Simulation summary

Calculations on gaseous VO2⁻ (triplet, anion of: vanadium dioxide) with ωB97M-V//ωB97X-D3(BJ) (remark: the singlet is spin-contaminated, so the true gap is probably about twice this) yield a S–T gap E_singlet − E_triplet (without ZPVE) of 0.24 eV.

With ωB97M-V//ωB97X-D3(BJ), we obtain for gaseous CoMe(CO)2 (name: dicarbonyl(methyl)cobalt) (remark: the singlet is spin-contaminated, so the true gap may differ much) a S–T gap E_singlet − E_triplet (without ZPVE) of 0.48 eV.

Calculations on gaseous PdH2 (name: palladium dihydride) with ωB97M-V//ωB97X-D3(BJ) (remark: the singlet is spin-contaminated, so the true gap may differ much; a species has a lower, rearranged form) yield a S–T gap E_singlet − E_triplet (without ZPVE) of 0.27 eV.

Calculations on gaseous Ru(EtCp)(CO)⁻ (triplet, anion of: carbonyl(ethylcyclopentadienyl)ruthenium) with r2SCAN-D4//ωB97X-D3(BJ) (remark: the singlet is spin-contaminated, so the true gap is probably about twice this) yield a S–T gap E_singlet − E_triplet (without ZPVE) of 0.15 eV.

Calculations on gaseous TaMe (name: methyltantalum) with PBE0-D3(BJ)//ωB97X-D3(BJ) (remark: the singlet is spin-contaminated, so the true gap is probably about twice this) yield a S–T gap E_singlet − E_triplet (without ZPVE) of 0.24 eV.

With r2SCAN-D4//ωB97X-D3(BJ), we obtain for gaseous Si(NHSiMe3)⁻ (triplet, anion of: (trimethylsilylamido)silicon) (remark: the singlet is spin-contaminated, so the true gap may differ much; a ground state's spin is unsure) a S–T gap E_singlet − E_triplet (without ZPVE) of 0.11 eV.

With PBE0-D3(BJ)//ωB97X-D3(BJ), we obtain for gaseous IrF2(OH) (name: difluoro(hydroxo)iridium) a S–T gap E_singlet − E_triplet (without ZPVE) of 0.18 eV.

Calculations on gaseous NbH3 (name: niobium trihydride) with r2SCAN-D4//ωB97X-D3(BJ) (remark: the singlet is spin-contaminated, so the true gap is probably about twice this; a structure keeps a stray imaginary mode) yield a S–T gap E_singlet − E_triplet (without ZPVE) of 0.28 eV.

Calculations on gaseous Mo(MeCp)⁺ (triplet, cation of: (methylcyclopentadienyl)molybdenum) with ωB97M-V//ωB97X-D3(BJ) (remark: the singlet is spin-contaminated, so the true gap is probably about twice this) yield a S–T gap E_singlet − E_triplet (without ZPVE) of 0.25 eV.

With B2GP-PLYP-D3(BJ)//ωB97X-D3(BJ), we obtain for gaseous MoCl3(OMe) (name: trichloro(methoxo)molybdenum) (remark: the singlet is spin-contaminated, so the true gap is probably about twice this) a S–T gap E_singlet − E_triplet (without ZPVE) of 0.36 eV.

Calculations on gaseous Se2 (name: diselenium) with r2SCAN-D4//ωB97X-D3(BJ) (remark: the singlet is spin-contaminated, so the true gap is probably about twice this) yield a S–T gap E_singlet − E_triplet (without ZPVE) of 0.24 eV.

With B2GP-PLYP-D3(BJ)//ωB97X-D3(BJ), we obtain for gaseous Ir(OH)2⁻ (triplet, anion of: dihydroxoiridium) (remark: the singlet is spin-contaminated, so the true gap is probably about twice this) a S–T gap E_singlet − E_triplet (without ZPVE) of 0.28 eV.

With PBE0-D3(BJ)//ωB97X-D3(BJ), we obtain for gaseous FeF(CO)2⁻ (triplet, anion of: dicarbonylfluoroiron) (remark: the singlet is spin-contaminated, so the true gap may differ much) a S–T gap E_singlet − E_triplet (without ZPVE) of 0.54 eV.

Calculations on gaseous Ta(NtBu)⁻ (triplet, anion of: (tert-butylimido)tantalum) with ωB97M-V//ωB97X-D3(BJ) (remark: the singlet is spin-contaminated, so the true gap is probably about twice this) yield a S–T gap E_singlet − E_triplet (without ZPVE) of 0.35 eV.

With ωB97M-V//ωB97X-D3(BJ), we obtain for gaseous HfBr⁻ (triplet, anion of: hafnium monobromide) (remark: the singlet is spin-contaminated, so the true gap is probably about twice this) a S–T gap E_singlet − E_triplet (without ZPVE) of 0.23 eV.

With r2SCAN-D4//ωB97X-D3(BJ), we obtain for gaseous V(NEtMe)4⁻ (triplet, anion of: tetrakis(ethylmethylamido)vanadium) (remark: the singlet is spin-contaminated, so the true gap is probably about twice this) a S–T gap E_singlet − E_triplet (without ZPVE) of 0.53 eV.

With PBE0-D3(BJ)//ωB97X-D3(BJ), we obtain for gaseous Nb(OEt)2⁻ (triplet, anion of: diethoxoniobium) (remark: the singlet is spin-contaminated, so the true gap is probably about twice this) a S–T gap E_singlet − E_triplet (without ZPVE) of 0.26 eV.

Calculations on gaseous PdBr⁺ (triplet, cation of: palladium monobromide) with PBE0-D3(BJ)//ωB97X-D3(BJ) (remark: the singlet is spin-contaminated, so the true gap is probably about twice this) yield a S–T gap E_singlet − E_triplet (without ZPVE) of 0.14 eV.

Calculations on gaseous WI5⁻ (triplet, anion of: tungsten pentaiodide) with PBE0-D3(BJ)//ωB97X-D3(BJ) (remark: the singlet is spin-contaminated, so the true gap is probably about twice this) yield a S–T gap E_singlet − E_triplet (without ZPVE) of 0.33 eV.

Calculations on gaseous WCl5(NHMe2)⁻ (triplet, anion of: pentachloro(dimethylamine)tungsten) with r2SCAN-D4//ωB97X-D3(BJ) (remark: the singlet is spin-contaminated, so the true gap is probably about twice this) yield a S–T gap E_singlet − E_triplet (without ZPVE) of 0.33 eV.

With r2SCAN-D4//ωB97X-D3(BJ), we obtain for gaseous TaFCl⁺ (triplet, cation of: chlorofluorotantalum) (remark: the singlet is spin-contaminated, so the true gap is probably about twice this) a S–T gap E_singlet − E_triplet (without ZPVE) of 0.17 eV.

Calculations on gaseous Ru(OAc)3⁺ (triplet, cation of: tris(acetato)ruthenium) with ωB97M-V//ωB97X-D3(BJ) (remark: the singlet is spin-contaminated, so the true gap is probably about twice this) yield a S–T gap E_singlet − E_triplet (without ZPVE) of 0.35 eV.

Calculations on gaseous Mo(O)MeCl (name: chloro(methyl)oxomolybdenum) with PBE0-D3(BJ)//ωB97X-D3(BJ) (remark: the singlet is spin-contaminated, so the true gap is probably about twice this) yield a S–T gap E_singlet − E_triplet (without ZPVE) of 0.33 eV.

With ωB97M-V//ωB97X-D3(BJ), we obtain for gaseous RhOCl2⁻ (triplet, anion of: dichlorooxorhodium) (remark: the singlet is spin-contaminated, so the true gap is probably about twice this) a S–T gap E_singlet − E_triplet (without ZPVE) of 0.24 eV.